DFT results

We ran PET-MAD-S 1.6 (machine-learned potential) on Ba4In3GaBi4 in P3m1, trigonal and found that its energy of formation is -0.76 eV per atom.

When BaZnTiSe4 in P4/nbm, tetragonal is calculated with PET-OMat-S (machine-learned potential), the shear modulus (Hill average) is 13.35 GPa, the Young's modulus (Hill average) is 33.84 GPa, the elastic constant C11 is 41.54 GPa, the elastic constant C12 is 13.79 GPa, the elastic constant C13 is 12.39 GPa and the elastic constant C33 is 60.69 GPa.

We ran LDA on NiCu4Ag2Zn in P4/mmm, tetragonal and found that its density of states within about 0.4 eV of the Fermi level is 0.371 states/eV per atom.

When Ca3N2 in C2/m is calculated with GW (G0W0@r2SCAN), the theoretical smallest direct gap is 2.205 eV. Experiment gives Ca3N2 (α, anti-bixbyite, Ia-3) a band gap of 1.55 eV.

When SrCa3Cu4 in P3m1 is calculated with r2SCAN, the energy of formation is -0.09 eV per atom.

We ran PET-MAD-S 1.6 (machine-learned potential) on the (001) surface of θ-CuGa2 in P4/mmm (5.8 Å film) and found that its surface energy is 1.00 J/m².

When the (11-20) surface of 2H-YCuO2 (5.3 Å thin film) is calculated with r2SCAN, the electron affinity is 1.71 eV.

When SrPdP in P-6m2, hexagonal is calculated with HSE06 (remark: doubtful), the density of states within about 0.4 eV of the Fermi level is 0.299 states/eV per atom.

We ran HSE12 on the (110) surface of MgRuNiAl in F-43m (8.4 Å film) and found that its theoretical band gap is 0.00 eV.

When an aluminum dopant on a gallium site (16-fold site) in Y7Ga3N2 in P2/m, monoclinic (1/6 substitution) is calculated with r2SCAN+D3(BJ)-ATM+SOC, the density of states within about 0.4 eV of the Fermi level is 0.398 states/eV per atom.

We ran HSE06 on a magnesium dopant on a titanium site in TiCu4 in I4/m, tetragonal (1/6 substitution) and found that its density of states within about 0.4 eV of the Fermi level is 0.215 states/eV per atom.

We ran r2SCAN on the (10-10) surface of Nb3CN2 in P-62m (17.8 Å film) and found that its mean distance to the nearest neighbour is 2.196 Å, its distance between the film's outermost nuclei is 16.20 Å and its shortest distance between two atoms is 2.056 Å.

We ran r2SCAN on a (001) film of Co5Ni2 (about 11 Å thick ({210} on the underlying cubic axes)) and found that its work function is 4.24 eV.

We ran MACE-MPA-0 (machine-learned potential) on the (001) surface of BaPt4Si4 in I4/m, tetragonal (6.9 Å thin film) and found that its surface energy is 1.02 J/m².

We ran LDA on AgCuAu2Sn2 in Cmme, orthorhombic (remark: doubtful: it includes the strain energy of another functional's geometry) and found that its energy of formation is -0.04 eV per atom.

We ran SOGGA on NiPd2Cd4 in I4/mmm and found that its volume is 16.3 Å³ per atom.